Simulation summary

At the r2SCAN meta-GGA level, an O atom (bonded to 1 In, 1 Ga and 1 Zn at 1.84 to 2.16 Å) in amorphous 4:2:3 indium-gallium-zinc oxide (sample 3, generated by quenching, no defect introduced) (remark: such values missed their lab check; a learned potential made the glass) shows a quadrupole coupling C_Q of ¹⁷O of 5.09 MHz and a field-gradient asymmetry η of 0.69.

According to LAK on r²SCAN geometries, an O atom (bonded to 1 In and 3 Zn; 3.34 Å from the defect) at interstitial H (charge -1; as H on metal; nearest metals Zn at 1.7 Å, In at 1.8 Å, Ga at 2.8 Å, In at 3.2 Å and Zn at 3.2 Å) in amorphous In-Ga-Zn oxide (In:Ga:Zn = 1:3:2) (remark: such values missed their lab check; a learned potential made the glass; the structure isn't a minimum in HSE06; usually not the lowest form at this charge) has a quadrupole coupling C_Q of ¹⁷O of 1.59 MHz.

At the LAK on r²SCAN geometries level, an O atom (bonded to 3 In and 1 Zn; 3.50 Å from the defect) at interstitial H (charge -1; as H on metal; nearest metals Zn at 1.7 Å, In at 2.0 Å, Zn at 2.4 Å, Zn at 3.1 Å and Ga at 3.3 Å) in amorphous 1:1:4 indium-gallium-zinc oxide (remark: such values missed their lab check; a learned potential made the glass; usually not the lowest form at this charge) shows a quadrupole coupling C_Q of ¹⁷O of 2.27 MHz.

According to HSE06 on r²SCAN geometries, an O atom (bonded to 3 In; 3.11 Å from the defect) at an O vacancy holding two H (charge 0; as two H on metals; the missing O was bonded to 4 In and 1 Zn; nearest metals Zn at 1.7 Å, In at 2.4 Å, In at 2.6 Å, In at 2.7 Å and In at 2.7 Å) in In-Zn-O in the amorphous phase (In:Zn at. ratio 5:1) (remark: such values missed their lab check; a learned potential made the glass) has a quadrupole coupling C_Q of ¹⁷O of 6.14 MHz.

According to HSE06 on r²SCAN geometries, an O atom (bonded to 1 In and 3 Zn; 2.95 Å from the defect) at interstitial H (charge -1; as a hydroxyl; nearest metals Zn at 2.4 Å, Zn at 2.4 Å, Zn at 2.5 Å, In at 2.7 Å and In at 3.0 Å) in In-Zn-O in the amorphous phase (In:Zn at. ratio 1:1) (remark: such values missed their lab check; a learned potential made the glass; it may ionize in a larger cell; metals trap two of the electrons, and in HSE06 such forms are almost never as stable as charge +1) has a quadrupole coupling C_Q of ¹⁷O of 3.02 MHz.

According to LAK on r²SCAN geometries, an O atom (bonded to 3 In and 1 Ga at 1.92 to 2.39 Å) in In-Ga-O in the amorphous phase (In:Ga at. ratio 3:1) (sample 1, generated by quenching, no defect introduced) (remark: such values missed their lab check; a learned potential made the glass) has a quadrupole coupling C_Q of ¹⁷O of 4.06 MHz.

At the HSE06 on r²SCAN geometries level, an O atom (neighbours Ga at 1.92 Å (which has 5 O), In at 2.08 Å (4 O), In at 2.10 Å (4 O); 2.61 Å from the defect) at interstitial H (charge -1; as H on metal; nearest metals Zn at 1.6 Å, In at 2.1 Å, Zn at 2.1 Å, Ga at 3.0 Å and In at 3.2 Å) in amorphous InGaZnO4 of low density (4.75 g/cm³) (remark: such values missed their lab check; a learned potential made the glass; usually not the lowest form at this charge) shows a quadrupole coupling C_Q of ¹⁷O of 5.31 MHz and a field-gradient asymmetry η of 0.14.

At the LAK on r²SCAN geometries level, an O atom (bonded to 3 In at 2.10 to 2.13 Å) in amorphous In2O3 (defect-free, quenched sample 4) (remark: such values missed their lab check; a learned potential made the glass) shows a quadrupole coupling C_Q of ¹⁷O of 4.41 MHz.

At the r2SCAN meta-GGA level, an O atom (bonded to 2 In and 1 Ga; 2.42 Å from the defect) at an O vacancy holding one H (charge +1; as H on metal; the missing O was bonded to 1 In and 2 Ga; nearest metals Ga at 1.9 Å, In at 2.0 Å, Ga at 2.9 Å, In at 3.1 Å and Zn at 3.3 Å) in amorphous 1:2:1 indium-gallium-zinc oxide (remark: such values missed their lab check; a learned potential made the glass; includes a lasting rearrangement of the glass) shows a quadrupole coupling C_Q of ¹⁷O of -4.04 MHz and a field-gradient asymmetry η of 0.86.

At the LAK on r²SCAN geometries level, an O atom (bonded to 4 In; 2.46 Å from the defect) at interstitial H (charge -1; as a hydroxyl; nearest metals Zn at 2.3 Å, In at 2.6 Å, In at 2.7 Å, In at 3.0 Å and In at 3.0 Å) in amorphous 2:1:1 indium-gallium-zinc oxide (remark: such values missed their lab check; a learned potential made the glass; it may ionize in a larger cell; metals trap two of the electrons, and in HSE06 such forms are almost never as stable as charge +1; the sign means little, as η is near 1) shows a quadrupole coupling C_Q of ¹⁷O of 3.00 MHz.

According to LAK on r²SCAN geometries, an O atom (bonded to 2 In and 2 Zn; 3.68 Å from the defect) at interstitial H (charge +1; as a hydroxyl; nearest metals Zn at 2.3 Å, In at 2.6 Å, In at 2.8 Å, Ga at 2.8 Å and Zn at 3.3 Å) in amorphous In-Ga-Zn oxide (In:Ga:Zn = 1:1:2) (remark: such values missed their lab check; a learned potential made the glass) has a quadrupole coupling C_Q of ¹⁷O of -2.16 MHz.

At the r²SCAN with semicore states level, an O atom (bonded to 1 In and 2 Ga at 1.84 to 2.19 Å) in amorphous 3:1:1 indium-gallium-zinc oxide (sample 2, generated by quenching, no defect introduced) (remark: such values missed their lab check; a learned potential made the glass) shows a quadrupole coupling C_Q of ¹⁷O of 3.75 MHz.

At the LAK on r²SCAN geometries level, an O atom (bonded to 1 In and 3 Zn; 1.77 Å from the defect) at interstitial H (charge -1; as a hydroxyl; nearest metals Zn at 2.2 Å, Zn at 2.3 Å, In at 2.5 Å, In at 2.6 Å and In at 2.6 Å) in In-Zn-O in the amorphous phase (In:Zn at. ratio 1:3) (remark: such values missed their lab check; a learned potential made the glass; it may ionize in a larger cell; metals trap two of the electrons, and in HSE06 such forms are almost never as stable as charge +1; includes a lasting rearrangement of the glass) shows a quadrupole coupling C_Q of ¹⁷O of -2.51 MHz.

According to r2SCAN meta-GGA, an O atom (bonded to 1 In, 1 Ga and 1 Zn; 3.82 Å from the defect) at an O vacancy (charge 0; the missing O was bonded to 1 In and 2 Zn; nearest metals In at 1.2 Å, Zn at 2.3 Å, Zn at 2.4 Å, In at 3.0 Å and Zn at 3.1 Å) in amorphous 2:1:3 indium-gallium-zinc oxide (remark: such values missed their lab check; a learned potential made the glass; includes a lasting rearrangement of the glass) has a quadrupole coupling C_Q of ¹⁷O of 4.82 MHz and a field-gradient asymmetry η of 0.67.

At the r²SCAN with semicore states level, an O atom (bonded to 3 Ga at 1.86 to 2.05 Å) in a-Ga₂O₃ (sample 3, generated by quenching, no defect introduced) (remark: such values missed their lab check; a learned potential made the glass) shows a quadrupole coupling C_Q of ¹⁷O of 6.50 MHz.

At the r2SCAN meta-GGA level, an O atom (bonded to 3 In; to 3 In and 1 Ga without the defect; 2.26 Å from the defect) at an O vacancy holding one H (charge -1; as H on metal; the missing O was bonded to 3 In and 1 Ga; nearest metals Ga at 1.7 Å, In at 1.8 Å, In at 2.5 Å, Ga at 3.6 Å and Ga at 3.7 Å) in In-Ga-O in the amorphous phase (In:Ga at. ratio 1:1) (remark: such values missed their lab check; a learned potential made the glass; metals trap two of the electrons, and in HSE06 such forms are almost never as stable as charge +1) shows a quadrupole coupling C_Q of ¹⁷O of 3.96 MHz and a field-gradient asymmetry η of 0.15.